First-principles data

r²SCAN run on GdPaZr6O16 in I-4m2 finished: ρ = 6.96 g/cm3, energy above the convex hull of competing phases = 49 meV atom⁻¹, atomization energy per atom = 7.48 eV atom⁻¹
r²SCAN run on Fe3Co4Si in Im-3m finished: formation energy = -0.29 eV atom⁻¹
r²SCAN run on PZT 20/80(130) in Cmm2 finished: E_surf = 0.92 J/m²
r2SCAN+rVV10 run on chalcopyrite copper thiogallate(101) finished: E_surf = 0.75 J/m²
r²SCAN run on Ca7Al4Ge6 in C2/m finished: calculated band gap = 0.00 eV
HSE06+D3 run on beryllium monosulfide in R3m finished: calculated band gap = 4.66 eV [observed: BeS (F-43m): band gap 5.5 eV]
r2SCAN+rVV10 run on ordered Mg0.75Cd0.25Se in I-42m finished: volume per atom = 26.5 Å³/atom
r2SCAN+U run on W4PoO15 in P-1 finished: total magnetic moment per atom = 0.00 μB per atom
r²SCAN run on Al3TaW3N8 in P63/mmc finished: total magnetic moment per atom = 0.00 μB per atom
r²SCAN run on BaAlGeN3(010) in Cc finished: VBM depth below vacuum (semi-local functional) = 4.32 eV, semilocal EA = 0.93 eV
HSE06 run on Y14H3O14F11 in R3 finished: calculated band gap = 5.76 eV
r2SCAN+rVV10 run on K2TiTe3 in C2/m finished: formation energy = -1.03 eV atom⁻¹
r²SCAN run on Ag2SiSe3(100) in Imm2 finished: VBM depth below vacuum = 5.52 eV
HSE06 run on Mg2Sc2Sn2O9 in P-3 finished: calculated band gap = 4.34 eV
r2SCAN+U+rVV10 run on copper divanadate in Cmcm finished: total magnetic moment per atom = 0.00 μB per atom
r²SCAN run on HfFe6Ga6 in Immm finished: volume per atom = 13.8 Å³/atom
r²SCAN run on Y4Si2O7S3 in I41/amd, face: (0 0 1) finished: ⟨γ⟩_Wulff = 1.02 J/m², Wulff area fraction of the main facet family = 53 %, flatness of the Wulff polyhedron = 1.4, elongation of the Wulff shape = 1, equilibrium morphology sphericity = 0.92, formation energy of a 5-nanometer particle = -3.050 eV atom⁻¹
r2SCAN+rVV10 run on Ba2PdO3 in Immm finished: calculated smallest direct band-gap energy Eg,dir = 0.83 eV, calculated electronic band gap Eg with SOC included = 0.29 eV
r2SCAN+rVV10 run on KHf2Se4 in Cmcm finished: total magnetic moment per atom = 0.07 μB per atom
r2SCAN+rVV10 run on Rh3In3Bi4 in Im-3m finished: shear modulus of elasticity = 24 GPa, Young's modulus (Y) = 66 GPa
r2SCAN+rVV10 run on Pb8La4V5S22 in P-1 finished: exfoliation energy normalised by in-plane area = 32.3 meV/Å², E_exf (no vdW term) = 14.2 meV/Å²
r2SCAN+rVV10 run on RaB2O4 in R3c finished: ρ = 5.15 g/cm3, energy above the convex hull of competing phases = 22 meV atom⁻¹, atomization energy per atom = 6.55 eV atom⁻¹
a search for surface states (r2SCAN) run on BaGa2Te4 in I422 finished: calculated intrusion of empty surface bands into the bulk gap = 0.00 eV, calculated energy by which filled surface states extend into the bandgap = 0.00 eV, calculated portion of the bandgap spanned by surface states = 0.00 eV
r2SCAN+rVV10 run on Cu2MgTiTe4 in P-42m finished: energy above the convex hull of competing phases = 45 meV atom⁻¹